Simulation summary

compound	space group	system	method	remark	E_vac − E_CBM [eV]	expt.
(100)-oriented strontium dioxide surface	Cmcm	12.9 Å thin film	r²SCAN+D3(BJ)	-	1.32	-
Fr2NaAsBr6	Fm-3m	(110) surface, 15.6 Å film	GGA-PBEsol	-	3.59	-
(010)-oriented Cd₃ZnS₃Se surface	Cm	4.1 Å thin film	optB88-vdW	-	3.92	-
(001)-oriented FrCdI₃ surface	C2/m	18.2 Å thin film	r²SCAN	-	2.69	-
Pt₂SSe₂Te	P2₁	two-dimensional (2D) nanosheet, 2L	rev-vdW-DF2	doubtful	4.66	-
ceria (ceric oxide)	Fm3̄m	(111) face, 15.6 Å thin film	HSE	-	3.68	CeO2 (Fm-3m): electron affinity = 4 eV (from conduction band minimum versus vacuum)
Hg2Zn3Se4Te	R3m	(010) surface, 8.4 Å film	HSE03	-	4.20	-
(112̄0)-oriented CeTi₂O₆ surface	P3̄1m	10.1 Å thin film	r²SCAN	-	5.42	-
(110)-oriented MgZnTe₂ surface	I4̄2d	11.1 Å thin film	r²SCAN+rVV10	-	3.25	-
(001)-oriented Pb₂SeO₄F₂ surface	C2/c	8.3 Å thin film	HISS	-	1.81	-
In₂Ga₂SSe₃	Pm	two-dimensional (2D) nanosheet, 1-layer-thick film	DFT-LDA	doubtful	4.69	-
(110)-oriented InSnI₃ surface	C2/m	12.9 Å thin film	r²SCAN	-	3.62	-
(010)-oriented α-dirubidium telluride surface	-	8.2 Å thin film	GGA-PBEsol	-	1.97	Rb2Te (phase not stated): electron affinity = 0.5 eV
AcTlI	-	two-dimensional (2D) nanosheet	GGA-PBEsol	-	3.48	-
(101̄0)-oriented Na₃Sr₃Sb₂Bi surface	P6̄2m	14.2 Å thin film	r²SCAN	-	2.12	-
AsSeCl	C2/m	two-dimensional (2D) nanosheet, 2L	HSE12	-	4.64	-